formula & space group & system & theory & ²⁷Al CQ [MHz] & net unpaired spin inside the atomic Voronoi polyhedron [electrons] \\
\hline
alpha-Al2O3 & R-3c, no. 167 & Y dopant on an Al site complexed with a Zn dopant on an Al site, charge 0, spin 1/2, about C1 symmetry, nucleus: Al with 6 O at 1.82 to 1.98 Å, 1.98 Å from the atom with the most spin & PBEsol on HSE06 geometries & -3.60 & -0.005 \\
wurtzite AlN & P63mc & Hf on Al's site next to Hf on Al's site, charge +1, spin 1/2, about Cs symmetry, nucleus: Al with 4 N at 1.85 to 1.90 Å, 3.24 Å from the atom with the most spin & r²SCAN on HSE06 geometries & -3.62 & 0.007 \\